Computed values

Compound & System & Functional & Remark & Result \\
\hline
OH-terminated wz-CoO(0001), 5.7 bridge-bonded OH per nm², a model for cobalt's native oxide & reaction MoCl5 → MoCl4* + Cl* at a full inhibitor layer of acetylacetone (enol) (bound by Hacac + OH* → C5H7O2* + H2O; 2.8 per nm²), less one molecule per cell,, 1.40 nm² of surface per supercell & HSE06-D3(BJ)//r2SCAN+rVV10 & not checked against measurements; its electronic state is in doubt & activation energy from the adsorbed state 1.23 eV \\
reduced-density amorphous InGaZnO₄ (ρ = 5.24 g cm⁻³) & O atom (bonded to 2 Ga and 1 Zn; 2.98 Å from the defect) at an O vacancy (charge +2; the missing O was bonded to 1 In and 2 Ga; nearest metals Ga at 1.9 Å, Ga at 2.0 Å, In at 2.6 Å, In at 3.0 Å and Zn at 3.5 Å) & HSE06 on r2SCAN geometries & such values missed their lab check; a learned potential made the glass & C_Q (e²qQ/h) of ¹⁷O 7.19 MHz \\